Computed values

| compound | symmetry | system | method | remark | result | observed |
|---|---|---|---|---|---|---|
| rutile-type ZrO2 | P42/mnm | - | r2SCAN+rVV10 | - | ρ 5.33 g/cm^3; decomposition energy (negative if stable) 74 meV per atom; cohesive energy per atom 7.62 eV per atom | ZrO2 (monoclinic, P21/c): cohesive energy = 7.562 eV per atom (0 K); ZrO2 (phase not stated): density = 6.1 g/cm³ (ceramic, hot isostatically pressed) |
| NdTiTe₃ | Pnma | - | r2SCAN+rVV10 | 4f levels left out | calculated band-gap energy 0.00 eV | - |
| CoNiB(112) slab | P4/mbm | - | r2SCAN | - | work function Φ 4.64 eV | - |
| Zn₂InPTe₂ | Imm2 | light: sun, lifetime: 1, gap: HSE06, bands: semilocal | a photovoltaic cell's simulation (drift-diffusion, with HSE06's gap and AMSET on r2SCAN's bands) | - | power conversion efficiency (PCE) under sunlight 19.0 %; open-circuit voltage under solar illumination 0.99 V; short-circuit current density J_sc normalized to solar irradiance 234 mA/W; FF (solar illumination) 82 % | - |
| K4Fe3BO8 | Cc | - | r2SCAN+U | - | volume per atom 14.1 Å3/atom | - |
| Tl₂MgSnTe₄ | C2/c | - | r2SCAN+rVV10 | - | calculated band-gap energy 0.40 eV | - |
| WMn4B2 | Cmmm | - | r2SCAN | - | ΔE_f -0.15 eV per atom | - |
| LiAsF6 | R-3 | - | r2SCAN | - | G 21 GPa; Young's modulus 49 GPa | - |
| Nb₂O₂BrF₅ | P1̄ | - | QSGW | - | calculated band-gap energy 4.26 eV | - |
| FeCrTe₅ | P2₁/c | - | r2SCAN+rVV10 | - | largest atomic magnetic moment 3.18 Bohr magnetons; saturation magnetisation μ_0M_s 0.00 T; Fermi-level spin polarization magnitude 0.00 %; E(lowest non-FM order) − E(FM) -32.2 meV per magnetic atom | - |
| ScTi₅N₆ | C2/m | - | r2SCAN | - | net magnetic moment μ 0.00 Bohr magnetons per atom | - |
| Sm₂Mn₂AlGe₂Si | Amm2 | - | r2SCAN | 4f moments left out | largest atomic magnetic moment 3.67 Bohr magnetons; saturation magnetisation μ_0M_s 0.00 T; Fermi-level spin polarization magnitude 0.00 %; E(lowest non-FM order) − E(FM) -51.4 meV per magnetic atom | - |